Simulation summary

Calculations on an O vacancy with 2 N in place of 2 O beside it near the interface of Al2O3 on Al0.25Ga0.75N(0001) (Al₂O₃/Al₀.₂₅Ga₀.₇₅N interface #1 (Ga-polar, (0001)), 0.8 Å on the amorphous Al₂O₃ side) with hybrid DFT (HSE06) (remark: one site in one model; this method missed its lab check) yield an isotropic Ga-69 hyperfine coupling of the atom with the most spin (charge state -1) of 2751.2 MHz.
With hybrid DFT (HSE06), we obtain for Ga on As's site near the interface of HfO2 on GaAs(110) (1.1 Å into the GaAs from interface 1, the upper (110) face of GaAs against HfO2, at a site bonded to 3 Ga + 1 Hf) (remark: one site in one model; this method missed its lab check) an isotropic Ga-69 hyperfine coupling of the atom with the most spin (charge state +1) of -104.1 MHz.
Calculations on a near-interface O vacancy complexed with 2 H atoms at a-Al₂O₃/β-Ga₂O₃(2̄01) (distance into β-Ga₂O₃ from interface 1: 3.3 Å) with hybrid DFT (HSE06) (remark: one site in one model; the passivant doesn't stay bonded at the defect; this method missed its lab check) yield an isotropic Ga-69 hyperfine coupling of the atom with the most spin (charge state +3) of 1709.4 MHz.
With hybrid DFT (HSE06), we obtain for an As vacancy with added H near the Al₂O₃/Ga-terminated GaAs(001) interface (GaAs side, 1.7 Å from interface 1, i.e. the upper (001) face of GaAs with cation termination meeting Al₂O₃) (remark: one site in one model; the passivant doesn't stay bonded at the defect; its depth differs with its charge; this method missed its lab check) an isotropic Ga-69 hyperfine coupling of the atom with the most spin (charge state +3) of 2023.7 MHz.